Calculated properties

We ran r2SCAN+rVV10 on monoclinic Rb₂NaNpS₄ (rubidium sodium neptunium sulfide) (P2/m, #10) and found that its field gradient Vzz (Na) is -0.43 ×10²¹ V/m², its field gradient's asymmetry (Na) is 0.74, its quadrupole coupling size (Na) is 1.09 MHz and its highest NQR line (Na) is 0.594 MHz.
We ran r2SCAN meta-GGA on YZrO3 (C2) and found that its electron mass (at 13° from the normal to the ab plane) is 2.0 m_e, its electron mass (at 13° from a) is 2.9 m_e and its electron mass (along b) is 4.1 m_e.
We ran r2SCAN meta-GGA on monoclinic Nb₄BSe₅ (C2/m, #12) and found that its interband ε2 (0.5 eV) is 14, its interband ε2 (0.75 eV) is 7.6, its interband ε2 (1 eV) is 8.7, its interband ε2 (1.25 eV) is 14, its interband ε2 (1.5 eV) is 18 and its interband ε2 (2 eV) is 17.
We ran r2SCAN+rVV10 on monoclinic Na₃MnNp₂Se₆ (sodium manganese neptunium selenide) (C2/m, #12) and found that its mean electron effective mass is 5.50 electron masses.
When triclinic C₂₂H₁₆Cl₂N₆O₄ (P1̄, #2) is calculated with r2SCAN+rVV10, the distance to the next valence band is 0.81 eV.
When C17H13ClO2 (P21) is calculated with r2SCAN+rVV10, the field gradient Vzz (Cl) is 34.1 ×10²¹ V/m², the field gradient's asymmetry (Cl) is 0.09, the quadrupole coupling size (Cl) is 67.5 MHz and the highest NQR line (Cl) is 33.8 MHz.
When monoclinic CsYP₂Se₄S₃ (C2, #5) is calculated with r2SCAN+rVV10, the formation energy is -0.93 eV per atom.
We ran r2SCAN meta-GGA on TiPtZn (P-62m) and found that its states at the Fermi level per eV per atom of its element (Ti 3d) is 1.05, its states at the Fermi level per eV per atom of its element (Pt 5d) is 0.14 and its states at the Fermi level per eV per atom of its element (Zn 3d) is 0.010.
When orthorhombic intermetallic YGa₄ (Imma, #74) is calculated with r2SCAN meta-GGA, the nearest neighbours (Ga–Ga) is 2.61 Å and the nearest neighbours (Y–Ga) is 2.98 Å.
When LiTlFeCl5 (C2/c) is calculated with r2SCAN+U+rVV10, the distance to the next valence band of its spin is 0.01 eV.
When rhombohedral Cm₂SeF₄ (R3̄m, #166) is calculated with r2SCAN meta-GGA, the energy above hull is 0.0 meV/atom, the cohesive energy is 5.70 eV/atom, the density is 9.83 g/cm³, the net moment is 0.00 μB per formula unit and the formation energy with spin-orbit coupling is -3.728 eV/atom.
When NaSr3RuO6 (R-3c) is calculated with r2SCAN meta-GGA, the formation energy is -2.43 eV per atom.
When LiGdCr2O8 (I-4m2) is calculated with r2SCAN meta-GGA, the mean spins with what they induce (Gd) is 7 μB.
When RhTe6Cl3 (R-3c) is calculated with r2SCAN+rVV10, the bulk modulus is 25 GPa.
We ran r2SCAN+rVV10 on orthorhombic RbIBr₃ (Pmmn, #59) and found that its field gradient Vzz (Rb) is -3.17 ×10²¹ V/m², its field gradient's asymmetry (Rb) is 0.05, its quadrupole coupling size (Rb) is 10.2 MHz, its highest NQR line (Rb) is 5.11 MHz, its field gradient Vzz (I) is 116 ×10²¹ V/m² and its field gradient's asymmetry (I) is 0.97.
We ran r2SCAN meta-GGA on tetragonal intermetallic YTi₂Nb (P4/mmm, #123) and found that its absorption of a small sphere in water (400 to 700 nm) is 13 μm²/μm³ and its absorption of a small sphere in water (700 to 1350 nm) is 5.3 μm²/μm³.